Within GGA-PBEsol, a (001)-oriented RbF surface (space group No. 225) (d_slab = 10.9 Å) (remark: doubtful: it includes the strain energy of another functional's geometry) is found to have a surface energy of 0.21 J/m2.